Computed values

| Formula | Case | Theory | Remark | Result |
|---|---|---|---|---|
| the reaction SiI2CH3* → CH3* + SiI2* on Si-terminated C54-TiSi2(111) | - | rev-vdW-DF2 | this method missed its lab check | activation barrier from the adsorbed reactant 0.98 eV |
| reaction MoCp2Cl2* → MoCpCl2* + (Cp)* on Mo(110) | - | r2SCAN+rVV10//rev-vdW-DF2 | the same calculation in rev-vdW-DF2 missed its lab check; the path may rise further; it probably has a faster way to split; only an estimate, as no saddle converged; further bonds break past the saddle | activation barrier from the adsorbed reactant 0.11 eV; energy of the transition state relative to the gas-phase reactant -3.50 eV |
| reaction cyclo[C(CH(CH3)2)CH(O)CHC(CH3)CHCH]* → cymene* + O* on Ru(0001) | cymene: p-cymene | rev-vdW-DF2 | this method missed its lab check | activation barrier from the adsorbed reactant 0.57 eV |
| SiH3SiH2SiH2* → SiH2SiH2* + SiH3* on Ru/Si-terminated RuSi(110) with the CsCl structure | - | rev-vdW-DF2 | this method missed its lab check; an adsorbate has partly split; the saddle has no imaginary mode on a rigid slab; an earlier saddle may be higher; further bonds break past the saddle | activation barrier from the adsorbed reactant 1.14 eV |
| CH3C(C)(CH3)NH2* → CH3C(CH3)NH2* + C* on Rh(111) | - | RPBE//rev-vdW-DF2 | the barrier may be too low, as DFT didn't follow the whole path | activation barrier from the adsorbed reactant 0.87 eV |
| splitting of chemisorbed CH3CH2CH3 into adsorbed CH3CH2CH2 and a hydrogen adatom on Si-terminated NbSi2(10-12) | - | RPBE//rev-vdW-DF2 | the reactant is unbound in this method, so this means little | activation barrier from the adsorbed reactant 1.51 eV |
| elementary step *Si3H8 → *SiH3SiH2SiH2 + *H on the Ni/Si-terminated (010) facet of NiSi in the cell setting with b < a < c | - | RPBE//rev-vdW-DF2 | an adsorbate has partly split; the barrier may be too low, as DFT didn't follow the whole path | activation barrier from the adsorbed reactant 0.28 eV |
| dissociation of adsorbed CHNH2 into adsorbed CHNH and H on the Al/Sc-terminated Al3Sc(111) surface | - | RPBE//rev-vdW-DF2 | - | activation barrier from the adsorbed reactant 1.23 eV |
| breakdown of Al(CH3)3 already adsorbed on tungsten (110) into Al(CH3)2* and CH3* | - | rev-vdW-DF2 | this method missed its lab check; the saddle is mainly another motion than the bond's breaking | activation barrier from the adsorbed reactant 0.05 eV; energy of the transition state relative to the gas-phase reactant -1.83 eV |
| reaction Co(EtCp)* → Co* + (EtCp)* on Co(0001) | - | RPBE//rev-vdW-DF2 | the saddle has no imaginary mode on a rigid slab | activation barrier from the adsorbed reactant 1.38 eV |
| the reaction Al(CH3)(Cp)* → Al(CH3)* + (Cp)* on Al/Ir-terminated IrAl(110) | - | r2SCAN+rVV10//rev-vdW-DF2 | the same calculation in rev-vdW-DF2 missed its lab check | activation barrier from the adsorbed reactant 0.53 eV |
| reaction Ni(iPr-dad)2* → Ni(iPr-dad)* + iPr-dad* on Al/Ni-terminated NiAl(110) | iPr-dad: 1,4-diisopropyl-1,4-diazabutadiene | r2SCAN+rVV10//rev-vdW-DF2 | the same calculation in rev-vdW-DF2 missed its lab check; DFT didn't follow the whole path | activation barrier from the adsorbed reactant 0.36 eV; energy of the transition state relative to the gas-phase reactant -0.87 eV |